Within r²SCAN, Nb2Mn3Ir (space group No. 194) is found to have a C* (CIE L*C*h) of 3, a color coordinate L* of 81, an a* value of -1, a yellowness (b*) of 3, a smallest principal value of ħω_p of 1.20 eV and a ratio of the second-largest to the largest principal plasma energy of 0.92.
Within r²SCAN, SnV2O6 (space group No. 162) is found to have a C* (CIE L*C*h) of 12, a color coordinate L* of 49, an a* value of -4, a yellowness (b*) of -11, a total solar absorptance of a smooth, flat surface of 74 % and a visible light transmittance of a film 10 nm thick of 89 %.